Calculated properties

[r2SCAN+rVV10] Al3 adsorbed on single-layer 1T-SnS2, most stable three-dimensional or standing geometry: shortest Al-Al distance in the cluster = 2.58 angstrom, d_min to surface S = 2.28 angstrom, overall charge state of the cluster from Bader charge analysis = 3.89 e, total Hirshfeld spin moment of the cluster = 0.0 μ_B, cluster/support interaction energy with the isolated cluster kept at its adsorbed geometry (positive for attraction) = 4.73 eV